Simulation summary

Ge(100)-(2×1) slab, one SH plus one H per dimer, every SH on the same row side, etch step (*Ge)2(*GeH)Ge(SH) + HF(g) + H2O(g) → (*Ge)2(*GeH)GeF + H2O(g) + H2S(g) (HF replacing SH, with H2O as the proton's relay), site Ge, bonds at the start: S 2.26 Å, Ge 2.45 Å, Ge 2.46 Å, Ge 2.50 Å, 1.28 nm² cell by r2SCAN+rVV10 → interatomic Ge-F distance in the activated complex (bond made by the reaction) 1.89 Å, interatomic O-H distance in the activated complex (bond made by the reaction) 0.99 Å, interatomic S-H distance in the activated complex (bond made by the reaction) 1.64 Å, r(F-H) at the TS, bond broken 1.70 Å, r(O-H) at the TS, bond broken 1.22 Å, r(Ge-S) at the TS, bond broken 2.61 Å
uncovered, distorted (100) face of TaN in its cubic phase, C atom (bonded to N and 5 Ta of the surface) of reacted CF2 (split into C (on N and Ta) and 2 × F (on Ta)), at a coverage of 0.65/nm² by PBEsol ΔSCF on r2SCAN+rVV10 geometries (remark: not checked against measurements; the thin slab distorts; the surface is metastable, as it has a lower form; the slab is probably too thin, so it may be 0.4 eV off; other products may be lower) → shift in C 1s core ionisation energy (binding energy plus adsorbate-free surface work function) relative to carbon attached to 2 F in CF2 gas -10.27 eV
Ga7AlAs8 in F-43m, Au on Ga's site, an ordered alloy, on the 4a site with 4 As neighbours at a mean 2.46 Å by DD-RSH-CAM (remark: spin-orbit coupling matters here, and is left out; may be too deep; less sure for a partly filled d or f shell; a less sure level) → (0/−) defect level above the top of the valence band 0.51 eV, (0/−) defect level below the bottom of the conduction band 1.20 eV
adsorbate-free Cu (111) facet, surface Cu atom (bonded to H and 9 Cu, and to Sb of the adsorbate; 0.1 Å above the adsorbate-free surface's top heavy atom; one of 2 alike) beside reacted SbH3 (split into H2Sb (on Cu) and H (on Cu)), at a coverage of 1.14/nm² by r2SCAN+rVV10 (remark: other products may be lower) → bond distance R(Cu–H) 1.71 Å, shortest Cu-Cu bond distance 2.49 Å, longest Cu-Cu bond distance 2.62 Å, bond length between surface Cu and adsorbate Sb 2.71 Å
bulk crystalline AgCl in Fm-3m, etch reaction AgCl(s) + HBr(g) → AgBr(g) + HCl(g) by RPBE//r2SCAN+rVV10 (remark: only r2SCAN+rVV10 has a lab check's verdict) → energy of the overall reaction per atom removed 0.73 eV
the aqueous cleavage of the Si-O bond of Si(OSiH3)2(CH3)-OSiH3 (a cluster model of a low-k organosilicate) by water (helped by acetic acid), 3 further explicit waters, etchant at 1 mol/L, associative path by LC-ωPBE-D3(BJ)/SMD//B3LYP-D4 (remark: this method missed its lab check) → ΔG(separated reactants → reactant complex) at 25 °C 22.8 kJ mol⁻¹, Gibbs free energy change for forming the intermediate adduct from the separated reactants at 25 °C 76.6 kJ mol⁻¹, free energy at 25 °C of the transition state TS2 for Si–O cleavage with 2-fold H transfer relative to the reactants at infinite separation 91.7 kJ mol⁻¹, Gibbs free energy change from the separated reactants to the product complex at 25 °C 27.4 kJ mol⁻¹
beta-Ga2O3, N_O–Va_Ga pair, 4 O around the Ga site (mean 1.84 Å) and 3 Ga around the O site (mean 1.87 Å), M = 0 μ_B for charge -2, 1 μ_B for charge -3 by HSE06 (remark: one charge is never the lowest (negative U); a lower electronic state was found; the pair isn't bound at some charges; the host also self-traps holes; such energies were too low in their lab check) → classical (Franck-Condon) emission energy for radiative hole capture at charge -3 0.79 eV
the reaction CHOH* → HCO* + H* on Al-terminated Ni2Al3(10-11) by rev-vdW-DF2 → dTS(O-H), breaking bond 1.29 Å, TS imaginary mode frequency with a frozen slab (absolute value) 1342 cm⁻¹, total net Bader charge of the adsorbed species in the TS geometry -2.17 e, zero-point energy correction to the forward activation energy -0.17 eV
F-43m InP host with arsenic incorporated at 3.12% of the phosphorus lattice positions (6.1×10²⁰ cm⁻³), neutral dopants in a periodic supercell, lattice constants fixed at the undoped r2SCAN+rVV10 values, without SOC by HSE06 on r2SCAN geometries (remark: this method missed its lab check) → calculated doping-induced band gap change between the host-like band edges -0.017 eV
α-cristobalite SiO2(101) with 4.9 single silanols per nm², F atom (bonded to Ta; F-Ta 1.87 Å; one of 4 alike) of intact adsorbed TaF5, coverage 0.61 per nm² by HSE06 ΔSCF on r2SCAN+rVV10 geometries (remark: not checked against measurements) → EB(F 1s) minus mean EB of the 5 F bonded to Ta in gaseous TaF5 -1.52 eV
non-crystalline In2O3, O atom (neighbours In at 2.11 Å (which has 5 O), In at 2.18 Å (5 O), In at 2.27 Å (6 O), In at 2.27 Å (6 O); 2.71 Å from the defect) at an O vacancy (charge 0; the missing O was bonded to 4 In; nearest metals In at 2.0 Å, In at 2.1 Å, In at 2.3 Å, In at 2.8 Å and In at 3.4 Å) by LAK with a full core hole on r2SCAN geometries (remark: such values missed their lab check; a learned potential made the glass; the structure isn't a minimum in HSE06; it may ionize in a larger cell) → oxygen K-edge absorption threshold shift ΔE relative to the same atom in the absence of the defect -0.67 eV, O K-edge NEXAFS centroid shift referenced to the same atom without the defect -0.31 eV
corundum (Al2O3), Ga_Al–H_i pair, charge 0, spin 1/2, about C3 symmetry, nucleus: Al with 6 O at 1.85 to 1.98 Å, 3.67 Å from the atom with the most spin, mean of 3 alike, the higher in isotropic coupling's size of 2 such by r2SCAN on HSE06 geometries (remark: this charge is never the stable one) → quadrupole coupling constant CQ(²⁷Al) 2.08 MHz, net unpaired spin inside the atomic Voronoi polyhedron 0.002 electrons
HO2⁻ cleavage of the Si-O bond in Si(CH3)(OH)2-OSi(OH)3, a cluster model of low-k organosilicate glass, in aqueous solution with the O-O bond of HO2⁻ retained, 3 added explicit waters, c(etchant) = 1 mol/L, along the associative path by r2SCAN-D4/SMD//B3LYP-D4 (remark: this method missed its lab check; the change with temperature is unreliable) → log₁₀(k_TST/s⁻¹) per bond (80 °C, [etchant] = 1 M) 2.3
gas-phase proton-transfer reaction Al(CH3)2Cl + CH3SH → Al(CH3S)(CH3)Cl + CH4 by ωB97M-V//ωB97X-D3(BJ) (remark: this method missed its lab check on activation energies) → enthalpy barrier at 298 K with respect to the free reactants on the singlet potential energy surface 22.5 kJ mol⁻¹
a 6-atom Zn cluster on Ru(0001), with a quarter layer of O in hcp hollows (2×2), unreacted with the surface by r2SCAN+rVV10 (remark: this method missed its lab check; a larger cell may hold a lower, longer shape; rests on an intact structure that is metastable against reacting with the surface; the slab's magnetism may be an artefact) → energy difference between heaped or upright and flat-lying structures (former minus latter) 0.57 eV
bare NiSi (010) substrate (Pnma axes, b < a, c), O atom (bonded to C and Si, and to Si of the surface) of intact adsorbed Si(OEt)4, at a coverage of 0.44/nm² by RPBE ΔSCF on r2SCAN+rVV10 geometries (remark: not checked against measurements; the thin slab distorts; the surface is metastable, as it has a lower form) → core-level O 1s binding-energy shift (relative to O bonded to C and Si in gaseous Si(OEt)4, after adding the adsorbate-free surface's work function) 1.00 eV